First-principles data

* Cd2Zn3SSe4 (R3m, no. 160), (11-20) in-plane biaxial strain of -4.5%, no out-of-plane cell relaxation: Stillinger-Weber (force field) energy relative to the unstrained structure 50.35 meV per atom, mean in-plane normal stress in the tension-positive convention -8.294 GPa
* CaF2 (Fm-3m), +1.12% shear strain between [110] and [001]: SCAN energy relative to the unstrained structure 0.188 meV per atom, τ_shear 0.405 GPa
* ZnMoN2 (P6_3/mmc, no. 194), +0.5% (0001) biaxial strain: SevenNet-0 (machine-learned potential) energy relative to the unstrained structure 0.760 meV per atom, mean in-plane normal stress in the tension-positive convention 2.442 GPa
* BiO2 (C2/c, no. 15), uniaxially strained by +1% along [001]: PET-MAD-S 1.6 (machine-learned potential) energy relative to the unstrained structure 0.481 meV per atom, longitudinal stress in uniaxial tension (+) or compression (−) 1.046 GPa
* Hg4ZnS5 (I-4m2), +0.5% uniaxial strain along [100]: Stillinger-Weber (force field) energy relative to the unstrained structure 0.142 meV per atom, longitudinal stress in uniaxial tension (+) or compression (−) 0.371 GPa
* VCr3B2 (Fmm2, no. 42), [001] axis strained by +1.6%, remaining dimensions unchanged: PET-OMat-S (machine-learned potential) energy relative to the unstrained structure 3.599 meV per atom, longitudinal stress in uniaxial tension (+) or compression (−) 7.237 GPa
* C11b Ti2Pd, -4.5% (100) biaxial strain: PET-OMat-S (machine-learned potential) energy relative to the unstrained structure 31.62 meV per atom, mean in-plane normal stress in the tension-positive convention -6.559 GPa
* ZnTiN2 (I-42d, no. 122), +1.12% [001]/[100] shear strain: DFT-r2SCAN energy relative to the unstrained structure 0.411 meV per atom, τ_shear 0.983 GPa
* Te2Se (R3m, no. 160), +2.4% (0001) biaxial strain: PET-OMAD-S+D3(BJ) (machine-learned potential) energy relative to the unstrained structure 3.874 meV per atom, mean in-plane normal stress in the tension-positive convention 0.968 GPa
* LaNi3Cu2 (P6/mmm), -2.4% biaxial strain in the (0001) plane: PET-OMat-S (machine-learned potential) energy relative to the unstrained structure 12.37 meV per atom, mean in-plane normal stress in the tension-positive convention -5.875 GPa
* K5H4F (R-3m, no. 166), +3.6% [0001]/[11-20] shear strain: r2SCAN+D3(BJ) energy relative to the unstrained structure 1.292 meV per atom, τ_shear 0.546 GPa
* Cs2Li3At5 (C2/m), +3.6% biaxial strain in the (100) plane: PET-MAD-S 1.6 (machine-learned potential) energy relative to the unstrained structure 4.125 meV per atom, mean in-plane normal stress in the tension-positive convention 0.331 GPa
* α-cristobalite SiO2, (110) in-plane biaxial strain of +2%, no out-of-plane cell relaxation: DFT-r2SCAN energy relative to the unstrained structure 1.553 meV per atom, mean in-plane normal stress in the tension-positive convention 0.816 GPa
* lime (CaO), uniaxially strained by -0.8% along [110]: r2SCAN+D3(BJ) energy relative to the unstrained structure 0.554 meV per atom, longitudinal stress in uniaxial tension (+) or compression (−) -1.636 GPa
* GaAlB2N4 (Cm), -2.4% biaxial strain in the (100) plane, other dimensions held: DFT-r2SCAN energy relative to the unstrained structure 21.94 meV per atom, mean in-plane normal stress in the tension-positive convention -17.97 GPa
* TiSnPtS6 (P3m1, no. 156), +5.4% [1-100]/[11-20] shear strain: optB88-vdW (remark: doubtful: the cells may differ in a second way, such as a distortion that only some of them made, so their differences needn't come from the stated change) energy relative to the unstrained structure 10.01 meV per atom